According to PBEsol ΔSCF on r2SCAN+rVV10 geometries, a surface Ru atom (bonded to 9 Ru, and to N and Si of the adsorbate; level with the adsorbate-free surface's top heavy atom) beside reacted SiH3(NEt2) (split into C4H10NSi (on Ru) and 3 × H (on Ru)) on bare Ru(0001) slab (coverage 0.99 per nm²) (remark: its lab check passed, but had no case like this; other products may be lower) has a Ru 3d5/2 core-electron binding energy (CEBE) from EF on a scale anchored to one measured line of 279.87 eV and a Ru 3d5/2 core-level shift with respect to the substrate line of -0.12 eV.